Calculated properties

Q: What does DFT-r2SCAN give for an O atom (neighbours Ga at 1.82 Å (which has 4 O), Ga at 1.89 Å (5 O), Zn at 2.01 Å (5 O)) in a-InGaZnO4 at a low density of 5.53 g/cm³ (defect-free, quenched sample 6) (remark: not checked against measurements; a learned potential made the glass)?
A: The initial-state O 1s binding-energy shift (relative to its element's mean in the defect-free film) is -0.36 eV.